Calculated properties

According to r²SCAN+rVV10, Li3Nb7O19 (P63/m) has a mass per unit volume of 4.84 g/cm^3 and an E_coh of 6.47 eV atom⁻¹.